- amorphous indium-zinc oxide (5:1 In:Zn), O atom (neighbours Zn at 1.92 Å (which has 4 O), In at 2.05 Å (5 O), In at 2.12 Å (5 O); 2.47 Å from the defect) at an O vacancy (charge +2; the missing O was bonded to 3 In; nearest metals In at 2.2 Å, In at 2.4 Å, In at 2.7 Å, Zn at 2.9 Å and In at 3.4 Å): LAK with a full core hole on r2SCAN geometries (remark: such values missed their lab check; a learned potential made the glass) defect-induced shift of the same atom's O K-edge onset -0.65 eV, O K-edge absorption centroid shift relative to the same atom without the defect -0.14 eV
- initially bare MgO(100), then modified (O replaced by 2 F: 5.7 per nm²), recoil ejection of F from the surface, kick along the outward normal to the F atom, which has 3 F-Mg bonds to the surface and is outermost, 1.41 nm² cell at 0 K: r2SCAN molecular dynamics (remark: not checked against measurements) residual outward E_k of escaped F (est., E_recoil = 11.02 eV) 1.36 eV
- cleavage of the Si–O bond by aqueous OH⁻ in the Si(OSiH3)F2-OSiH3 cluster model of SiO2, associative pathway, 2 additional explicit waters, etchant concentration 1 mol/L: r2SCAN-D4/SMD//B3LYP-D4 (remark: this method missed its lab check; the change with temperature is unreliable) per-bond log10 TST rate (rate in s⁻¹) for 1 M etchant at T = 80 °C 5.0
- SiH2I2* → SiH2I* + I* on O-precovered, Si-terminated Mo3Si(110) (17.0 O/nm²), cell cross-section 1.35 nm^2: harmonic transition-state theory on optB88-vdW//rev-vdW-DF2 (remark: the same calculation in rev-vdW-DF2 missed its lab check on clean surfaces' barriers; the layer has a lower arrangement that the search missed; the surface itself rearranges; counts from the reactant's rearranged layer; the top may be too high, as its layer is in a higher form than the reactant's; the search may have missed a lower arrangement of the layer; may include a further rebuilding of the surface; any barrier to entering the layer is left out; only an estimate, as no saddle converged) decadic logarithm of the reactive sticking coefficient at 300 °C in the absence of blocking by the layer -3.3
- bare monoclinic HfO2(-111), surface Hf atom (bonded to 6 O, and to C of the adsorbate; 0.9 Å below the adsorbate-free surface's top heavy atom; one of 2 alike) beside the adsorbed product of the step CCTBA → CO* + C11H10Co2O5* (CCTBA dissociates at its Co-C bond), coverage 0.76 per nm²: PBEsol ΔSCF on r2SCAN+rVV10 geometries (remark: its lab check passed, but had no case like this; its calibration, in a metal, may not carry over; the product may have lower forms; less sure, as electrons probably drifted into a level that the hole pulls down; less sure for a transition metal in a compound) binding energy E_b of the hafnium 4f7/2 level with respect to the vacuum level of the surface without adsorbates (calibrated to one measured line) 21.09 eV
- amorphous indium-zinc oxide (1:1 In:Zn), Zn atom (bonded to 4 O; 3.49 Å from the defect) at interstitial H (charge -1; as H on metal; nearest metals In at 1.8 Å, In at 2.7 Å, Zn at 2.9 Å, In at 2.9 Å and Zn at 3.5 Å): DFT (r2SCAN) (remark: such values missed their lab check; a learned potential made the glass; the structure isn't a minimum in HSE06; usually not the lowest form at this charge) zinc-67 quadrupolar coupling C_Q 25.2 MHz, EFG asymmetry parameter η 0.72
- Ga_Ta substitutional defect in amorphous Ir45Ta55, site average: RPBE on r2SCAN geometries (remark: not checked against measurements; a learned potential made the glass; only 2 sites gave a value) site-substitution energy against elemental bulk Ga and Ta 0.01 eV
- AlSc in No. 221, Li replacing Al: PBEsol on r2SCAN geometries (remark: not checked against measurements) heat of solution of lithium (references: bulk Li and bulk Al) 0.57 eV
- amorphous SiO2 surface model (OH coverage = 4.1 nm⁻²), band of the Si-O stretch of O bonded to Hf and Si (the lower in wavenumber of 2 such; one mode per cell) at the reacting site after the step O-H* + O-Hf(OH)3* → (O)2Hf(OH)2* + H2O (earlier: HfCl4 binds at O-H and loses Cl as HCl, then H2O replaces the grafted group's Cl with OH, releasing HCl (three times)), supercell cross-section 1.5 nm²: rev-vdW-DF2 (remark: not checked against measurements; one small patch, and a learned potential made the glass; the product may have lower forms) infrared intensity I_⊥ (per cell, field perpendicular to the surface plane) 20 km/mol
- bixbyite yttria, O-Al pair (O_i–Al_Y), charge -2, C1 symmetry, local vibrational mode: the 3rd highest of 5, mainly a stretch of O-Al: DFT (r2SCAN) (remark: its lab check passed, but had no case like this) Δω_harm (¹⁶O → ¹⁸O at an O site 1.80 Å from the defect Al) -16.4 cm-1
- aqueous conversion of [Fe(C4H5O6)(H2O)4]⁺ (octahedral, quintet, ligand bound by 1 alcohol OH and 1 carboxyl O, protonated at alcohol O, carboxyl O and coordinated alcohol O) to [Fe(C4H5O6)(H2O)3]⁺ (octahedral, quintet, ligand bound by 1 alcohol OH and 2 carboxyl O, protonated at alcohol O, carboxyl O and coordinated alcohol O), balanced by liquid water; ligand, in any protonation state: L-tartrate: LC-ωPBE-D3(BJ)/SMD//B3LYP-D4 with no outer waters (remark: not checked against measurements) standard free energy change ΔG° at 25 °C 6.3 kJ mol⁻¹
- initially clean Si(111)-(2×2) adatom–rest-atom surface after adsorption of 11.7 F atoms per nm², reaction HF(g) → F(surface) + 1/2 H2(g), 1.53 nm^2 surface supercell: r2SCAN+rVV10 (remark: this method missed its lab check on metals; a rebuilt layer, which a real surface needn't reach) mean energy of reaction for building up this coverage from zero -1.88 eV